Simulation summary

PBEsol predicts that a (0 0 1) slab of GeSiO4 in P-421m (16.7 Å thick film) has a calculated Eg of 1.01 eV.
PBEsol predicts that the (11-20) surface of HgZnSSe in P3m1 (8.1 Å film) has an electron affinity of 4.39 eV.